Simulation summary

[hybrid DFT (HSE06)] mitrofanovite Pt3Te4, substitutional Se impurity at the Te site (Se_{Te}) (site 1 of 2), on 1 of 16 sublattice sites (remark: doubtful: it includes the strain energy of another functional's geometry): energy of substitution = 0.19 eV
[vdW-DF3-opt2] In3AlP2As2 (Amm2, no. 38), substitutional Ga impurity at the In site (Ga_{In}) (site 2 of 2), on 1 of 12 sublattice sites (remark: doubtful: it includes the strain energy of another functional's geometry): energy of substitution = -0.35 eV
[MACE-MPA-0 (machine-learned potential)] NbS (P-3m1, no. 164), substitutional Li impurity at the Nb site (Li_{Nb}), on 1 of 18 sublattice sites: energy of substitution = -1.20 eV
[GAM] Th3P4-type Zr3N4, substitutional Ca impurity at the Zr site (Ca_{Zr}), on 1 of 12 sublattice sites (remark: doubtful): energy of substitution = 3.41 eV